BaPb3S4 (space group Cmmm) was studied in hybrid DFT (HSE06), where its theoretical lowest direct bandgap equals 1.417 eV.
In experiments on unstrained CuGaSe2 (chalcopyrite, I-42d), the band gap is 1.67 eV (direct). Within r2SCAN+D3(BJ)-ATM, chalcopyrite copper gallium diselenide (space group No. 122) (+1.6% [100] uniaxial strain, lateral dimensions fixed) is found to have a theoretical lowest direct bandgap of 0.546 eV.
Within DD-RSH-CAM, Ca₂MgBiAs (space group No. 36) is found to have a theoretical lowest direct bandgap of 1.549 eV.
Within hybrid DFT (HSE06), CN (space group Pnnm) (+1% uniaxial strain along [010], other dimensions held) is found to have a theoretical lowest direct bandgap of 6.101 eV, a ΔE vs. the undeformed cell of 1.076 meV/atom and an applied uniaxial stress (σ > 0 for tension) of 5.617 GPa.
HgCd6SeTe6 (space group R3m) was studied in hybrid DFT (HSE06), where its theoretical lowest direct bandgap equals 0.701 eV and its harmonic mean of the directional hole effective masses equals 0.213 m_e.
ScGa₂AlN₄ (space group No. 115) was studied in DFT (LDA), where its theoretical lowest direct bandgap equals 2.551 eV.
Experimentally, CdS (P63mc) has a band gap of 2.4 eV (295 K). Within AM05, rock salt cadmium sulfide (space group No. 225) is found to have a theoretical lowest direct bandgap of 1.640 eV.
Within hybrid DFT (HSE06), Cs₂NaInI₄ (space group No. 10) (ε_biax = +3% in the (001) plane, all other strains zero) is found to have a theoretical lowest direct bandgap of 3.700 eV.